First-principles data

At the r2SCAN meta-GGA level, NaLiUS₃ in P2₁/m shows a ΔE_f of -1.7 eV per atom. At the r2SCAN meta-GGA level, RhPd₂Al₃ in P-3m1 shows a ΔE_f of -0.9 eV per atom. According to r²SCAN+rVV10, HgReF₆ in P-1 has a ΔE_f of -2.0 eV per atom. At the r2SCAN meta-GGA level, TiNbPt₂ in Cmmm shows a ΔE_f of -0.8 eV per atom. According to r2SCAN meta-GGA, CuGa₃ in Immm has a ΔE_f of 0.0 eV per atom. According to r2SCAN meta-GGA, K₂PtTe₃O₁₂ in R-3m has a ΔE_f of -1.2 eV per atom. At the r²SCAN+rVV10 level, NaCaAs in F-43m shows a ΔE_f of -1.0 eV per atom. At the r2SCAN meta-GGA level, Ta4BP in P4/mcc shows a ΔE_f of -0.7 eV per atom.